GaSb (F-43m, #216), fully relaxed (111)[-1-12] shear deformation by DFT (r2SCAN) → distance between the Ga-Sb neighbours that the load stretches most (at 0% shear strain) 2.657 Å, distance between the Ga-Sb neighbours that the load stretches most (at 1.4% shear strain) 2.657 Å, distance between the Ga-Sb neighbours that the load stretches most (at 3.5% shear strain) 2.658 Å, distance between the Ga-Sb neighbours that the load stretches most (at 7% shear strain) 2.664 Å, distance between the Ga-Sb neighbours that the load stretches most (at 10.5% shear strain) 2.673 Å, distance between the Ga-Sb neighbours that the load stretches most (at 14% shear strain) 2.687 Å